Simulation summary

Q: What does transition-state theory on optB88-vdW//r²SCAN+rVV10 (no better than guessing on published processes) give for the initial uptake of dicarbonyl(cyclopentadienyl)(ethyl)ruthenium with no inhibitor on amorphous WO3 with 4.1 OH per nm² (a model of tungsten's native oxide) versus amorphous SiO2 with 4.1 OH per nm² (precursor at 10 Pa) (remark: r2SCAN+rVV10 missed its lab check on sticking probabilities; first steps on ideal surfaces, not a film's selectivity; one patch of a glass that a learned potential made; the slab has a lower form; this approach missed its lab check on selectivity; uptake on SiO2 is rough; uptake on oxidised W may be too low)?
A: The log₁₀ of the uptake-rate ratio of oxidized W to SiO<sub>2</sub> at 150 °C is 0.5, the log₁₀ of the uptake-rate ratio of oxidized W to SiO<sub>2</sub> at 250 °C is 0.5 and the log₁₀ of the uptake-rate ratio of oxidized W to SiO<sub>2</sub> at 350 °C is 0.4.